Computed values

Within ωB97M-V//r2SCAN+rVV10, pentanenitrile adsorbed on amorphous HfO2 with 6.7 OH per nm² (1.19 nm² cell) (remark: not checked against measurements; one patch of a glass that a learned potential made) is found to have a molecular adsorption energy (negative if bound) of -1.23 eV.
The reaction [C6H5N]H* + Ru(EtCp)2 → [C6H5N]Ru(EtCp)* + EtCpH (Ru(EtCp)2 = bis(ethylcyclopentadienyl)ruthenium) at a full inhibitor layer of aniline (bound by aniline → C6H6N* + ½ H2; 2.0 per nm²) on bare Co(0001) (1.47 nm² cell) was studied in rev-vdW-DF2//r2SCAN+rVV10 (remark: not checked against measurements), where its transition-state energy (relative to the separated reactants) equals 1.56 eV, its activation barrier (from the adsorbed state) equals 2.56 eV, its reaction energy (from the separated reactants to the adsorbed products) equals 1.53 eV and its reaction energy (from the separated reactants to the separated products) equals 0.29 eV.
Within ωB97X-D3(BJ), the gas-phase oxidative addition Ru(Me-amd)2(CO) + NH3 → RuH(Me-amd)2(NH2)(CO) (Me-amd: N,N'-dimethylacetamidinate) (remark: a species has a lower, rearranged form) is found to have a N-H distance (broken bond, in the product) of 3.36 Å, a N-H Mayer bond order (broken bond, in the product) of 0.00, a Ru-N distance (new bond in the product) of 2.02 Å, a Ru-N Mayer bond order (new bond in the product) of 0.96, a Ru-H distance (new bond in the product) of 1.55 Å and a Ru-H Mayer bond order (new bond in the product) of 0.85.
the gas-phase dissociation GaMe2(nBu) → GaMe2 + nBu was studied in B2GP-PLYP-D3(BJ)//ωB97X-D3(BJ) (remark: not checked against measurements), where its bond dissociation energy at 0 K equals 3.05 eV.
Within harmonic transition-state theory on RPBE//rev-vdW-DF2, the reaction Rh(acac)3* → Rh(CH3C(O)CHC(CH2)O)(acac)2* + H* on Rh(111) precovered with 23.5 B per nm² (1.57 nm² cell, acac: acetylacetonate) (remark: the surface itself rearranges; the layer rearranges into a higher form than its reference, and a lower one may exist; the layer has a lower arrangement that the search missed; the search may have missed a lower arrangement of the layer) is found to have a log10 of the backward rate constant in s⁻¹ (300 °C, per site at unit coverages) of -8.9.
Within DFT-r2SCAN, the Li-N pair (Li_Zn–N_O) in IGZO (P2/m) (with its cations ordered, in its lowest form at each charge) (remark: not checked against measurements) is found to have a relaxation volume (charge +3, Fermi level at the valence band top) of 14.5 Å³ and a relaxation volume (charge +3, Fermi level at the conduction band bottom) of 24.0 Å³.
a threefold-coordinated C atom with one dangling bond and three Si neighbours, near the interface between Al2O3 and 4H-SiC(0001) (1.0 Å into the 4H-SiC from interface 2, the C face, (000-1), of 4H-SiC against Al2O3, total charge +1, reaction: among the atoms of C-H + H in a bond of the channel, a step that breaks C-Si, C-H and Si-H and forms C-H, C-Si and O-Al) was studied in DFT-HSE06 (remark: one path at one site in one model; this method missed its lab check), where its energy of the initial state relative to the neutral dangling bond alone, H2 in the gas and a hole at the valence edge of 4H-SiC equals -2.11 eV and its energy of the final state relative to the neutral dangling bond alone, H2 in the gas and a hole at the valence edge of 4H-SiC equals -1.66 eV.
Within DFT-r2SCAN, an In atom (neighbours O at 2.11, 2.12, 2.12, 2.14 and 2.15 Å; nearest metal Ga at 3.04 Å; 4.42 Å from the defect) at an O vacancy (charge +1; the missing O was bonded to 3 In and 1 Zn; nearest metals Zn at 1.9 Å, In at 2.1 Å, In at 2.2 Å, In at 2.8 Å and Zn at 3.0 Å) in amorphous indium gallium zinc oxide with an atomic ratio of In:Ga:Zn = 5:1:3 (remark: a learned potential made the glass; it may ionize in a larger cell; this form is never the stable one in HSE06) is found to have a net s spin on the atom (in its PAW sphere) of 0.007 electrons, a net p spin on the atom (in its PAW sphere) of 0.003 electrons and a net d spin on the atom (in its PAW sphere) of 0.001 electrons.
Within PBEsol on rescaled r2SCAN geometries, a free-standing 1.02 nm diameter [110] nanowire of nickel disilicide (Fm-3m) (24 atoms per repeat, as Ni8Si16) is found to have a density of states at the Fermi level of 0.295 states/(eV atom).
Within a collision-limit estimate on CCSD(T)//PBE0-D3(BJ), the gas-phase reaction PCl2(OEt) → PCl2 + OEt (remark: not checked against measurements) is found to have a log10 of an upper bound on the high-pressure rate constant in s⁻¹ (200 °C) of -20.9, a log10 of an upper bound on the high-pressure rate constant in s⁻¹ (300 °C) of -13.8 and a log10 of an upper bound on the high-pressure rate constant in s⁻¹ (400 °C) of -8.8.
Within DFT-r2SCAN, the Σ7 (111) twist grain boundary in fcc Au is found to have a shortest Au-Au distance of 2.73 Å.
Tetrakis(dimethylamido)hafnium adsorbed on a full inhibitor layer of butylphosphonic acid (bound by BuPO3H2 + OH* → PC4H10O3* + H2O; 3.4 per nm²) on amorphous TiO2 with 4.1×10¹⁴ OH/cm² (1.46 nm² cell) was studied in r2SCAN+rVV10 (remark: one patch of a glass that a learned potential made), where its shortest distance from the molecule's H to an inhibitor's H equals 2.10 Å, its height of the precursor's Hf above the undisturbed layer's top heavy atom equals 0.3 Å and its net Bader charge of the adsorbed molecule equals 0.03 e.
a short-circuited Ti(0001)/ZrO2(111)/Ti(0001) capacitor with a polar Pca2_1 film (6 cation planes thick, hcp Ti strained to fit the film, single domain, polarization counted from cubic fluorite) was studied in PBEsol with a finer k-mesh on r2SCAN+rVV10 geometries (remark: the same calculation in HSE06 missed its lab check; the electrode is strained by up to 7.4%; an electrode reconstructed; an interface reacted), where its electron barrier (interface that the polarization points away from) equals 0.75 eV, its electron barrier (interface that the polarization points toward) equals 0.83 eV, its hole barrier (interface that the polarization points away from) equals 3.06 eV and its hole barrier (interface that the polarization points toward) equals 2.97 eV.
Within DFT-r2SCAN, Si3Ge (P-4m2) with Al on 12.5% of the Ge sites (1.5×10²¹ cm⁻³) (ordered alloy, periodic array of neutral dopants, at the undoped r2SCAN lattice, no spin-orbit coupling) (remark: not checked against measurements) is found to have a dopant scattering potential for holes (rms matrix element times cell volume, between states 0.81 Å⁻¹ apart and 0.34 eV from the band edge) of 90 eV Å³.
the reaction TiCpCl3* → Ti(cyclo[CCHCHCHCH])Cl3* + H* on Si-terminated C54-TiSi2(111) precovered with 7.3 CH3 per nm² (1.36 nm² cell) was studied in RPBE//rev-vdW-DF2 (remark: the surface itself rearranges; counts from the reactant's rearranged layer; the top may be too high, as its layer is in a higher form than the reactant's; may include a further rebuilding of the surface), where its energy of the transition state relative to the gas-phase reactant equals 3.95 eV and its energy of the transition state less that on the clean surface, both relative to the gas equals 2.23 eV.
Within ωB97M-V/SMD//B3LYP-D4 with no outer waters, the aqueous conversion of [MoF(OH)3(H2O)2] (distorted octahedral, triplet) to [MoOF(OH)(H2O)2] (square pyramidal, singlet) (balanced by liquid water) (remark: not checked against measurements) is found to have a standard Gibbs energy change at 25 °C of 20.7 kJ/mol.